SiC (silicon carbide) (P6_3mc, No. 186), recoil event initiated on the silicon sublattice, 4H, one of the symmetry-inequivalent sites, CN = 4 (C), 192-atom box, 0 K, E_PKA = 24.8 eV, directed away from a NN ~3° off the bond line, 69° to the closest NN direction, 69° to c, impact parameter b = 1.6 Å for C at 3.2 Å downrange, single run
functional: r²SCAN molecular dynamics
number of vacant C sites left: 0.00
number of vacant Si sites left: 1
number of atoms left out of place (interstitial, shifted or on another element's site): 1
number of atoms that took a like atom's site: 0.00
final distance of the struck atom from its site: 3.7 Å